Simulation summary

- amorphous oxide of Ga and Zn in the atomic ratio 1:2, H atom (neighbours Zn at 1.62 Å (which has 4 O), Zn at 1.69 Å (3 O); nearest O at 2.20 and 2.65 Å) at interstitial H (charge 0; as H on metal; nearest metals Zn at 1.6 Å, Zn at 1.7 Å, Ga at 2.6 Å, Zn at 2.7 Å and Zn at 2.9 Å): HSE06 on r²SCAN geometries (remark: a learned potential made the glass; the structure isn't a minimum in HSE06; this form is never the stable one in HSE06) ¹H isotropic hyperfine coupling constant 425 MHz, A_min(¹H) (hyperfine principal value of smallest magnitude) 424 MHz, A_mid(¹H) (hyperfine principal value of intermediate magnitude) 424 MHz, largest-magnitude principal value of the ¹H hyperfine tensor 428 MHz
- Ru(cymene) adsorbed on Ru(10-15), cymene: p-cymene: r²SCAN+rVV10//rev-vdW-DF2 (remark: the same calculation in rev-vdW-DF2 missed its lab check) formation energy referenced to solid Ru and gas-phase CH4 and H2 6.62 eV
- solution equilibrium C5H9NO4 ⇄ C5H8NO4⁻ + H⁺ (solvent: water), ligand, in any protonation state: L-glutamate: r²SCAN-D4/SMD//B3LYP-D4 with 12 explicit outer waters (remark: the method's mean absolute error on like measurements is 2.0 log units) pK_a at 25 °C 2.3
- diffusion of subsurface H toward the Si-terminated NiSi2(111) surface, 2.0 H nm⁻², initial state: lowest-energy site 2.58–5.16 Å deep, final state: lowest-energy site ≤ 2.58 Å deep: RPBE on rescaled rev-vdW-DF2 geometries (remark: not checked against measurements) overall barrier height excluding zero-point energy 0.24 eV